vdW-DF3-opt2 gives MgSn3Te4 (I4/mmm) a magnetic moment of 0.00 μB per atom.
r2SCAN+rVV10 predicts that Y2SiO4(CN2) (P-1) has a magnetic moment of 0.00 μB per atom.
DFT (PBEsol) predicts that Pd6Ga2C (Fm-3m) has a magnetic moment of 0.00 μB per atom.
r2SCAN+rVV10 predicts that Hg3As2O2F8 (P-1) has a magnetic moment of 0.00 μB per atom.
hybrid DFT (HSE06) gives Hg2SnSe4 (Pmn21) a magnetic moment of 0.00 μB per atom.
r2SCAN+rVV10 gives SrPdBi (Pnma) a magnetic moment of 0.00 μB per atom.
DFT (r2SCAN) predicts that BeNb2O4 (Pm) has a magnetic moment of 0.00 μB per atom.
DFT (r2SCAN) gives Li4BN2(N3) (P4/mmm) a magnetic moment of 0.00 μB per atom.